Within PBE, orthorhombic Al1 Ga2 N1 P2 (Imm2, No. 44) is found to have a hole effective mass mh* harmonically averaged over directions of 0.194 mₑ.
trigonal Mg1 O4 Zn3 (P3m1, No. 156) was studied in PBEsol (remark: doubtful), where its static k value equals 9.
ZrNbPd2Si4 (Pm) was studied in PBEsol, where its calculated Eg equals 0.0 eV.
Within PBE, cubic O4 Si1 Zr1 (F-43m, No. 216) (remark: doubtful) is found to have a hole effective mass mh* harmonically averaged over directions of 2.077 mₑ.
1T-HfS2 (+0.8% biaxial strain parallel to (0001)) was studied in PBE+D3(BJ), where its volume equals 22 Å^3/atom.
Within PBEsol, trigonal Pb3 Se1 Te2 (P-3m1, No. 164) is found to have a lowest zone-centre optic mode frequency (negative when imaginary) of 45.63 cm⁻¹.
tetragonal B2 Mo3 Ni5 (P4/mbm, No. 127) was studied in PBE, where its a equals 9.131 angstrom and its length of lattice vector c equals 2.688 angstrom.
Within PET-OMat-S (machine-learned potential), trigonal Cd5 S5 Se1 Zn1 (P31m, No. 157) is found to have an elastic tensor component C44 of 16.69 GPa, a VRH Poisson's ratio of 0.343, a polycrystalline longitudinal sound velocity of 4.085 km s⁻¹, a polycrystalline shear wave velocity of 2.000 km s⁻¹ and a Debye temperature ΘD from the average sound velocity of 226.6 K.
hexagonal As1 Mn2 P2 (P63/mmc, No. 194) was studied in r2SCAN+rVV10, where its near-Fermi-level density of states (DOS, window half-width ≈ 0.2 eV) equals 0.697 states/eV per atom.
chalcopyrite ZnGeP2 (I-42d, No. 122) (+1% strain applied along the [001] axis) was studied in PBEsol, where its static k value equals 14. Experimentally, unstrained ZnGeP2 (chalcopyrite, I-42d) has a static permittivity of 11.48.
tetragonal Ba3 Hf1 O9 Ti2 (P4/mmm, No. 123) (+1% strain applied along the [001] axis) was studied in PBE, where its energy relative to the unstrained structure equals 0.958 meV per atom and its axial stress under uniaxial loading (tensile positive) equals 2.397 GPa.
An isolated sheet of Ga1 In1 Se2 was studied in HSE06 (remark: doubtful), where its VBM depth below vacuum equals 6.5 eV.
orthorhombic In1 O2 S2 Ta1 (Cmmm, No. 65) was studied in PBE, where its formation enthalpy equals -1.4 eV atom⁻¹.
Within r²SCAN, tetragonal Br4 Cl1 K5 (I4/mmm, No. 139) is found to have an electron band mass of 0.41 mₑ.
Within PET-OMat-S (machine-learned potential), ScInN2 (R-3m) is found to have a G_Hill of 94.39 GPa, a polycrystalline Young's modulus (Hill) of 240.3 GPa, an elastic tensor component C11 of 342.0 GPa, an elastic tensor component C12 of 107.1 GPa, an elastic tensor component C13 of 92.46 GPa and an elastic tensor component C33 of 320.2 GPa.
Within Stillinger-Weber (force field), monoclinic Cd4 S1 Se1 Te2 (Pm, No. 6) ((001)-plane biaxial strain: +2.4%, cell clamped out of plane) is found to have an energy relative to the unstrained structure of 11.96 meV per atom and an average in-plane stress (σxx + σyy)/2 (tensile > 0) of 2.572 GPa.